Simulation summary

## elemental selenium (space group P3₁21, #152)
PBE results
remark: doubtful: it relaxed to a cell whose proportions differ from the given one's by over 8%; without LO-TO splitting
highest optical phonon frequency at Γ: 230 1/cm
expt.: highest zone-centre phonon 237 cm⁻¹ (trigonal, A1 Raman)

## Ti₂PdPt (space group Pmm2, #25)
MACE-MPA-0 (machine-learned potential) results
V/N: 15.6 Å^3/atom

## PtNiGe₂ (space group Pmc2₁, #26), uniaxially strained by -1.2% along [010]
PBE+SOC results
density of states N(E) averaged over approximately EF ± 0.2 eV: 0.271 states/eV per atom

## Ru3Co5 (space group Pmm2)
MACE-MPA-0 (machine-learned potential) results
Voigt–Reuss–Hill shear modulus: 126.1 GPa
aggregate Young's modulus Y (VRH): 319.6 GPa
isotropic Poisson ratio (VRH): 0.267
polycrystalline longitudinal sound velocity: 6.241 km s⁻¹
polycrystalline shear wave velocity: 3.517 km s⁻¹
Debye temperature ΘD from the average sound velocity: 506.4 K

## Sr₂MgReO₆ (space group Fm3̄m, #225), [001], [110] shear strain component = +3.6%
PBE results
density of states N(E) averaged over approximately EF ± 0.2 eV: 0.366 states/eV per atom
degree of spin polarisation around EF: 75.71 %
largest atomic spin magnetic moment: 0.733 μB
ΔE vs. the undeformed cell: 3.967 meV atom⁻¹
shear stress: 2.798 GPa

## InGa₅As₆ (space group Pmm2, #25), [001], [100] shear strain component = +4.5%
PBEsol results
remark: doubtful: the gap is so narrow that the bands may be crossed or inverted
calculated minimum direct band gap: 0.129 eV

## ferrous telluride (space group Cmme, #67), (001) biaxial strain, ε = -2.4%
rev-vdW-DF2 results
longest center-to-vertex distance in the Te coordination polyhedron: 2.529 Å
εzz (z normal to the (001) plane): 2.075 %

## NiRuAl₂ (space group P4/mmm, #123)
PBEsol results
B0: 192 GPa